DFT-LDA predicts that MnSTe (P2/m) has an electronic DOS in a window of about ±0.4 eV centered on the Fermi energy of 0.575 states/eV per atom, an electron spin polarization in an energy window around E$_{F}$ of -25.95 % and a max. atomic spin moment m$_{s}$ of 2.649 μ_B.
DFT (PBE) gives monoclinic PdPtGeSi (Pm) (1 + 1 superlattice) an electronic DOS in a window of about ±0.4 eV centered on the Fermi energy of 0.271 states/eV per atom.
r2SCAN+rVV10 gives orthorhombic La$_{2}$Pt$_{2}$SiGe (Pmm2) (2 + 2 superlattice) an electronic DOS in a window of about ±0.4 eV centered on the Fermi energy of 0.608 states/eV per atom.
DFT-LDA predicts that monoclinic Fe$_{2}$Sb$_{2}$PS (Pm) has an electronic DOS in a window of about ±0.4 eV centered on the Fermi energy of 0.437 states/eV per atom, an electron spin polarization in an energy window around E$_{F}$ of -12.66 % and a max. atomic spin moment m$_{s}$ of 0.688 μ_B.
DFT (PBE) predicts that orthorhombic FeWSi$_{2}$ (Amm2) has an electronic DOS in a window of about ±0.4 eV centered on the Fermi energy of 0.610 states/eV per atom, an electron spin polarization in an energy window around E$_{F}$ of -10.89 % and a max. atomic spin moment m$_{s}$ of 1.106 μ_B.
PBE+D3(BJ) predicts that monoclinic AgIn (C2/m) has an electronic DOS in a window of about ±0.4 eV centered on the Fermi energy of 0.329 states/eV per atom.
WC predicts that trigonal NbWAl$_{10}$ (P321) (2 + 2 superlattice) (remark: doubtful) has an electronic DOS in a window of about ±0.4 eV centered on the Fermi energy of 0.309 states/eV per atom.
DFT (PBE) gives hcp cadmium (P6$_{3}$/mmc) an electronic DOS in a window of about ±0.4 eV centered on the Fermi energy of 0.289 states/eV per atom, a direction-averaged Drude plasma frequency of 7.896 eV, an in-plane Drude plasma frequency of 7.743 eV, an intraband plasma frequency ω$_{p}$ (E ∥ c) of 8.193 eV, a ρ × λ (directional average) of 11.33 10⁻¹⁶ Ω m² and a ρλ figure of merit for c-axis transport of 11.38 10⁻¹⁶ Ω m².
DFT-LDA predicts that monoclinic HfZrS$_{2}$TeSe (Pm) (1 + 1 superlattice) has an electronic DOS in a window of about ±0.4 eV centered on the Fermi energy of 0.174 states/eV per atom.
r2SCAN meta-GGA gives hexagonal NiPd (P-6m2) (1 + 1 superlattice) an electronic DOS in a window of about ±0.4 eV centered on the Fermi energy of 1.500 states/eV per atom, an electron spin polarization in an energy window around E$_{F}$ of -80.03 % and a max. atomic spin moment m$_{s}$ of 0.919 μ_B.
DFT-LDA predicts that trigonal Cu$_{2}$AlInO$_{4}$ (P3m1) (2 + 2 superlattice) (remark: doubtful) has an electronic DOS in a window of about ±0.4 eV centered on the Fermi energy of 0.478 states/eV per atom.
DFT-LDA predicts that hexagonal Ni$_{2}$SnBi (P-6m2) (1 + 1 superlattice) has an electronic DOS in a window of about ±0.4 eV centered on the Fermi energy of 0.543 states/eV per atom.
DFT-LDA gives hexagonal Ag$_{3}$Au$_{3}$Sn$_{2}$ (P-6m2) (remark: doubtful: the average over energy may be far from the value at the Fermi level itself, and can even change the other way) an electronic DOS in a window of about ±0.4 eV centered on the Fermi energy of 0.293 states/eV per atom.
DFT (PBEsol) gives orthorhombic La$_{3}$Sc (Imm2) an electronic DOS in a window of about ±0.4 eV centered on the Fermi energy of 1.660 states/eV per atom.
r2SCAN meta-GGA gives orthorhombic ErThAu$_{2}$ (Pmma) (1 + 1 superlattice) an electronic DOS in a window of about ±0.4 eV centered on the Fermi energy of 1.404 states/eV per atom, an electron spin polarization in an energy window around E$_{F}$ of -49.13 % and a max. atomic spin moment m$_{s}$ of 2.785 μ_B.
TPSS gives CrS2 (I-42d) (remark: doubtful: the average over energy may be far from the value at the Fermi level itself, and can even change the other way) an electronic DOS in a window of about ±0.4 eV centered on the Fermi energy of 0.399 states/eV per atom and an electron spin polarization in an energy window around E$_{F}$ of 90.99 %.
rSCAN gives tetragonal WCo$_{2}$Al (P4/mmm) an electronic DOS in a window of about ±0.4 eV centered on the Fermi energy of 1.020 states/eV per atom.
SCAN predicts that orthorhombic TaVNb$_{2}$N$_{4}$ (Pmm2) (2 + 2 superlattice) has an electronic DOS in a window of about ±0.4 eV centered on the Fermi energy of 0.119 states/eV per atom.
vdW-DF-C09 predicts that trigonal WVSeSTe$_{2}$ (P3m1) (2 + 2 superlattice) has an electronic DOS in a window of about ±0.4 eV centered on the Fermi energy of 0.359 states/eV per atom, an electron spin polarization in an energy window around E$_{F}$ of -24.47 % and a max. atomic spin moment m$_{s}$ of 0.850 μ_B.
r2SCAN meta-GGA predicts that Sn2CSi (P-4m2) has an electronic DOS in a window of about ±0.4 eV centered on the Fermi energy of 0.097 states/eV per atom.
RPBE gives trigonal VSnSe$_{4}$ (P-3m1) an electronic DOS in a window of about ±0.4 eV centered on the Fermi energy of 0.488 states/eV per atom, an electron spin polarization in an energy window around E$_{F}$ of 68.82 % and a max. atomic spin moment m$_{s}$ of 1.294 μ_B.
MS2 gives monoclinic Ti$_{2}$Ta$_{2}$Si$_{3}$Ge (Pm) an electronic DOS in a window of about ±0.4 eV centered on the Fermi energy of 0.583 states/eV per atom.
DFT (PBE) predicts that monoclinic Ti$_{4}$CoNiCu$_{2}$ (P2$_{1}$/m) (2 + 2 superlattice) has an electronic DOS in a window of about ±0.4 eV centered on the Fermi energy of 0.935 states/eV per atom, an electron spin polarization in an energy window around E$_{F}$ of -15.40 % and a max. atomic spin moment m$_{s}$ of 1.060 μ_B.
DFT-LDA predicts that CuPt-ordered Ga$_{2}$AsSb has an electronic DOS in a window of about ±0.4 eV centered on the Fermi energy of 0.047 states/eV per atom.
WC predicts that trigonal AgNiPdSn (P3m1) has an electronic DOS in a window of about ±0.4 eV centered on the Fermi energy of 0.477 states/eV per atom.
revPBE predicts that hexagonal NiFe$_{2}$Co (P-6m2) has an electronic DOS in a window of about ±0.4 eV centered on the Fermi energy of 1.148 states/eV per atom, an electron spin polarization in an energy window around E$_{F}$ of -61.31 % and a max. atomic spin moment m$_{s}$ of 2.593 μ_B.
LDA (VWN) predicts that NiPtPd2Si4 (Pm) (1 + 1 superlattice) has an electronic DOS in a window of about ±0.4 eV centered on the Fermi energy of 0.284 states/eV per atom.
LAK predicts that monoclinic PtAg$_{2}$Au$_{2}$ (P2/m) (1 + 1 superlattice) has an electronic DOS in a window of about ±0.4 eV centered on the Fermi energy of 0.322 states/eV per atom.
r2SCAN meta-GGA predicts that monoclinic Co$_{2}$Ni$_{2}$Si$_{3}$Ge (Pm) has an electronic DOS in a window of about ±0.4 eV centered on the Fermi energy of 0.344 states/eV per atom.
PW91 predicts that hexagonal TaTiB$_{4}$ (P6/mmm) (1 + 1 superlattice) has an electronic DOS in a window of about ±0.4 eV centered on the Fermi energy of 0.230 states/eV per atom.
r2SCAN meta-GGA gives tetragonal W$_{6}$ReMo (P-4m2) (1 + 1 superlattice) an electronic DOS in a window of about ±0.4 eV centered on the Fermi energy of 0.550 states/eV per atom.
DFT (PBEsol) predicts that orthorhombic Fe$_{2}$Co$_{2}$PdPtNi$_{2}$ (Pmmm) (2 + 2 superlattice) has an electronic DOS in a window of about ±0.4 eV centered on the Fermi energy of 0.830 states/eV per atom, an electron spin polarization in an energy window around E$_{F}$ of -47.95 % and a max. atomic spin moment m$_{s}$ of 2.855 μ_B.